Simulation summary

1. SrZnIn4 (Cmcm): r2SCAN CIELAB lightness L* 89, CIE a* 1, b* value 1, chroma in the CIE L*a*b* colour space 1
2. Br4Cl2Np (#2): r2SCAN+rVV10 valence-band separation Ev1 − Ev2 within the VBM spin channel 0.05 eV
3. BaBi2F11 (#72): r2SCAN Ba 5d partial density of states at the Fermi level per eV per Ba atom 0.074, Bi 6s partial density of states at the Fermi level per eV per Bi atom 0.57, Bi 6p partial density of states at the Fermi level per eV per Bi atom 0.046, F 2p partial density of states at the Fermi level per eV per F atom 0.18
4. C17H17NO2S (P-1): r2SCAN+rVV10 E_hull 178 meV per atom, crystal binding energy relative to isolated atoms 4.97 eV/atom, D_calc 1.44 g/cm^3